Computed values

* rhombohedral Sc4SiGe3O14 in #166: r2SCAN0 (remark: doubtful: it includes the strain energy of another functional's geometry) ΔH_mix relative to Sc2Si2O7 (Fd-3m) and Sc2Ge2O7 (Fd-3m) 1.264 meV/atom